Calculated properties

formula	symmetry	method	result
monoclinic KTaCl6 (potassium hexachlorotantalate(V))	C2/c	r²SCAN+rVV10	band gap pressure coefficient -65.9 meV/GPa; theoretical band gap volume deformation potential 1.11 eV; theoretical direct-gap volume deformation potential aV 0.61 eV; inverse volume compressibility 16.9 GPa
tetragonal InGaN2	I-42d	r2SCAN	band gap pressure coefficient 26.0 meV/GPa; theoretical band gap volume deformation potential -4.31 eV; theoretical direct-gap volume deformation potential aV -4.31 eV; inverse volume compressibility 166 GPa
tetragonal MnFeSe2	P-4m2	r²SCAN+rVV10	band gap pressure coefficient -23.0 meV/GPa; theoretical band gap volume deformation potential 0.51 eV; theoretical direct-gap volume deformation potential aV 0.51 eV; d ln M/d ln V 0.19; inverse volume compressibility 22.1 GPa
double perovskite Sr2CoTeO6	-	r²SCAN+U	band gap pressure coefficient 18.3 meV/GPa; theoretical band gap volume deformation potential -2.55 eV; theoretical direct-gap volume deformation potential aV -2.55 eV; d ln M/d ln V 0.04; inverse volume compressibility 139 GPa
cubic Cs2NiF6 (caesium hexafluoronickelate(IV))	Fm-3m	r²SCAN+U	band gap pressure coefficient -78.4 meV/GPa; theoretical band gap volume deformation potential 1.54 eV; theoretical direct-gap volume deformation potential aV 0.34 eV; inverse volume compressibility 19.6 GPa
monoclinic C4H10CaN2O10	C2/c	r²SCAN+rVV10	band gap pressure coefficient -78.5 meV/GPa; theoretical band gap volume deformation potential 2.03 eV; theoretical direct-gap volume deformation potential aV 1.79 eV; inverse volume compressibility 25.8 GPa
orthorhombic AgAsS	Pnma	r2SCAN	band gap pressure coefficient 9.2 meV/GPa; theoretical band gap volume deformation potential -0.48 eV; theoretical direct-gap volume deformation potential aV -1.84 eV; inverse volume compressibility 51.9 GPa
rhombohedral KPt2Te3	R-3m	r²SCAN+rVV10	band gap pressure coefficient -117 meV/GPa; theoretical band gap volume deformation potential 3.10 eV; theoretical direct-gap volume deformation potential aV 3.10 eV; inverse volume compressibility 26.4 GPa
cubic AlAsTe	P213	r2SCAN	band gap pressure coefficient -18.1 meV/GPa; theoretical band gap volume deformation potential 1.22 eV; theoretical direct-gap volume deformation potential aV 2.13 eV; inverse volume compressibility 67.8 GPa
SrTiN2	P4/nmm	r2SCAN	band gap pressure coefficient -7.3 meV/GPa; theoretical band gap volume deformation potential 0.94 eV; theoretical direct-gap volume deformation potential aV 0.94 eV; inverse volume compressibility 129 GPa
beta-cobalt sulphate	-	r²SCAN+U	band gap pressure coefficient -8.7 meV/GPa; theoretical band gap volume deformation potential 0.70 eV; theoretical direct-gap volume deformation potential aV 0.72 eV; d ln M/d ln V 0.04; inverse volume compressibility 80.7 GPa
triclinic RhP3O9	P-1	r2SCAN	band gap pressure coefficient 12.0 meV/GPa; theoretical band gap volume deformation potential -0.28 eV; theoretical direct-gap volume deformation potential aV 0.00 eV; inverse volume compressibility 23.3 GPa
triclinic C16H22N10O10	P-1	r²SCAN+rVV10	band gap pressure coefficient -37.0 meV/GPa; theoretical band gap volume deformation potential 0.48 eV; theoretical direct-gap volume deformation potential aV 0.20 eV; inverse volume compressibility 12.9 GPa
monoclinic PtI3 (platinum triiodide)	C2/c	r²SCAN+rVV10	band gap pressure coefficient 3.0 meV/GPa; theoretical band gap volume deformation potential -0.06 eV; theoretical direct-gap volume deformation potential aV -0.06 eV; inverse volume compressibility 21.3 GPa
rhombohedral BaSrRu2O8	R-3	r2SCAN	band gap pressure coefficient -6.6 meV/GPa; theoretical band gap volume deformation potential 0.29 eV; theoretical direct-gap volume deformation potential aV 0.29 eV; d ln M/d ln V 0.04; inverse volume compressibility 43.7 GPa
rhombohedral CdAlSbTe	R3m	r²SCAN+rVV10	band gap pressure coefficient 120 meV/GPa; theoretical band gap volume deformation potential -5.95 eV; theoretical direct-gap volume deformation potential aV -5.95 eV; inverse volume compressibility 49.4 GPa